Simulation summary

DD-PBE0 on HSE06 geometries gives a zinc–fluorine defect pair (Zn_Si–F_i) in Si (elemental silicon) (charge 0, spin 1/2, about Cs symmetry, nucleus: Si with 1 Zn at 2.32 Å and 3 Si at 2.32 to 2.35 Å, 4.12 Å from the atom with the most spin, mean of 2 alike) (remark: the isotropic part lacks core polarization) an isotropic ²⁹Si hyperfine coupling a of -8.38 MHz and an axial ²⁹Si hyperfine coupling b (A∥ = a + 2b) of -5.85 MHz.

r²SCAN on HSE06 geometries gives interstitial Ni in 4H-SiC [P63mc] (4H polytype, charge +1, spin 1/2, about Cs symmetry, nucleus: Si with 4 C at 1.85 to 2.06 Å and 1 Ni at 2.22 Å, 2.22 Å from the atom with the most spin, mean of 2 alike) (remark: the isotropic part lacks core polarization) an isotropic ²⁹Si hyperfine coupling a of 15.1 MHz and an axial ²⁹Si hyperfine coupling b (A∥ = a + 2b) of -1.33 MHz.